Calculated properties

At the r2SCAN+D3(BJ)-ATM level, neutral P on the Ga site (PGa) (site 4 of 7) in Ga₇P₃Sb₄ in Cm (42-atom cell, from the pure elements) (remark: doubtful: it includes the strain energy of another functional's geometry) shows a formation energy of 2.1 eV.

At the SCAN+rVV10 level, a neutral Ga vacancy in In3Ga2AlAs6 in Pmm2 (24-atom cell, from the pure elements) (remark: doubtful: it includes the strain energy of another functional's geometry) shows a formation energy of 3.5 eV.

According to r²SCAN, a neutral interstitial B atom (Bᵢ) in Hf₂Ta₃VC₆ in C2/m (36-atom cell, from the pure elements) has a formation energy of 2.5 eV.

According to MACE-MPA-0 (machine-learned potential), neutral Al on the Cu site (AlCu) in Cu₂Al₅ in R3̄m (49-atom cell, Al-rich) has a formation energy of 0.1 eV.

According to r²SCAN, a neutral vacancy on the Ge sublattice (VGe) (site 4 of 6) in Ge₁₁C in C2 (24-atom cell, Ge-rich) has a formation energy of 1.6 eV.

According to BEEF-vdW, neutral As on the In site (AsIn) (next to 4 P) in In₄GaP₄As in I4̄m2 (30-atom cell, from the pure elements) (remark: doubtful: it includes the strain energy of another functional's geometry) has a formation energy of 1.8 eV.

At the HSE06 level, a neutral Cd vacancy (next to 1 Se and 3 Te) in Cd2SeTe in P3m1 (36-atom cell, from the pure elements) (remark: doubtful: it includes the strain energy of another functional's geometry) shows a formation energy of 3.4 eV.

At the r²SCAN level, neutral Fe on the Co site (FeCo) in Fe₃RhCo₂ in P4/mmm (24-atom cell, from the pure elements) shows a formation energy of 0.2 eV.

According to LDA, a neutral O interstitial in Ni3CuAl4 in Im-3m (32-atom cell, from the pure elements) (remark: doubtful: it includes the strain energy of another functional's geometry) has a formation energy of -1.6 eV.

According to HSE06, a neutral vacancy on the Ga sublattice (VGa) (site 1 of 3) in Cu₄Ga₃AlO₈ in P2/m (32-atom cell, from the pure elements) (remark: doubtful: it includes the strain energy of another functional's geometry) has a formation energy of 8.3 eV.

At the r²SCAN level, a neutral Ta vacancy (8-fold site) in Ta4Ru5Zn in P4/mmm (40-atom cell, from the pure elements) shows a formation energy of 0.6 eV.

According to SG4, neutral Br on the Cl site (BrCl) in Cs₄HClBr₂ in P2/m (32-atom cell, from the pure elements) (remark: doubtful: it includes the strain energy of another functional's geometry) has a formation energy of 0.2 eV.

At the LDA level, neutral Al on the Cu site (AlCu) in Cu₃Al in P6₃/mmc (24-atom cell, Al-rich) (remark: doubtful: it includes the strain energy of another functional's geometry) shows a formation energy of -0.5 eV.

At the r2SCAN-L level, a neutral Zr-on-Rh antisite in Zr2MoRh in Fm-3m (32-atom cell, from the pure elements) shows a formation energy of 1.8 eV.

At the HSE06 level, a neutral P vacancy (site 1 of 4) in Ga6AlN3P4 in R3m (42-atom cell, from the pure elements) shows a formation energy of 2.3 eV.

At the r²SCAN level, a neutral interstitial O atom (Oᵢ) in Ti₃Si in Pm3̄n (32-atom cell, Si-rich) shows a formation energy of -4.0 eV.